PBEsol on r2SCAN geometries gives Al on W's site in amorphous Ru46W28N26 (mean over sites) (remark: not checked against measurements; a learned potential made the glass; only 1 site gave a value; sites were chosen for an easy hop of the host's atom) a binding energy to a neighbouring W vacancy (positive if they attract) of 0.34 eV.
scalar-relativistic ωB97M-V gives a two-atom system of uncharged Br and Ta in free space (head-on approach along the lowest potential curve found, at the stated c.m. energy) (remark: not checked against measurements; lacks spin-orbit coupling, which matters here) a distance of closest approach (at 1 eV) of 1.860 Å, a distance of closest approach (at 3 eV) of 1.792 Å, a distance of closest approach (at 10 eV) of 1.642 Å, a distance of closest approach (at 30 eV) of 1.436 Å and a distance of closest approach (at 100 eV) of 1.167 Å.